Q: What does hybrid DFT (HSE06) give for monoclinic In5GaPSbAs4 (space group Cm) (remark: doubtful: it includes the strain energy of another functional's geometry)?
A: The alloy formation enthalpy from the Cm parent compounds In5GaPSb5 and In5GaPAs5 is 17.59 meV atom⁻¹.

Task: estimate the WC result for monoclinic In5GaPSb2As3 (space group Cm).
Answer: alloy formation enthalpy from the Cm parent compounds In5GaPSb5 and In5GaPAs5 9.608 meV atom⁻¹